Simulation summary

Task: estimate the r2SCAN+rVV10 result for the band of the symmetric C-H stretch of CH3 bonded to Ge (one mode per cell) at the reacting site before the step CH3* + H* → CH4(g) (at two bonded surface atoms (Ge-CH3 and Ge-H)) on H/Si(110) (H-capped everywhere but the reacting site) (supercell cross-section 1.3 nm²) (remark: not checked against measurements).
Answer: out-of-plane IR intensity per cell 3.6 km/mol

Task: estimate the rev-vdW-DF2 result for the band of the umbrella of CH3 bonded to Pt (the higher in wavenumber of 2 such; one mode per cell) at the reacting site after the step Pt(MeCp)Me3 → C9H15Pt* + H* (Pt(MeCp)Me3 dissociates at a C-H bond of the ring's methyl) on clean Ru(0001) surface (supercell cross-section 1.0 nm²) (remark: not checked against measurements; the product may have lower forms).
Answer: out-of-plane IR intensity per cell 25 km/mol

Q: What does r2SCAN+rVV10 give for the band of the symmetric C-H stretch of CH3 bonded to C (one mode per cell) at the reacting site after the step O-H* + AlEt3 → O-AlEt2* + C2H6 on hydroxylated m-HfO₂(1̄11) (2.3 terminal OH and 2.3 μ-OH per nm²) (supercell cross-section 1.3 nm²) (remark: not checked against measurements; the product may have lower forms)?
A: The out-of-plane IR intensity per cell is 11 km/mol.

Q: What does r2SCAN+rVV10 give for the band of the antisymmetric deformation of CH3 bonded to Si (6 modes per cell) at the reacting site before the step O-SiMe3* + ZrCl4 → O-ZrCl3* + SiMe3Cl (earlier: SiMe3(NMe2) binds at O-H and loses NMe2 as HNMe2) on α-cristobalite SiO₂(101) with a single-silanol density of 4.9 nm⁻² (supercell cross-section 1.6 nm²) (remark: not checked against measurements)?
A: The out-of-plane IR intensity per cell is 9.4 km/mol.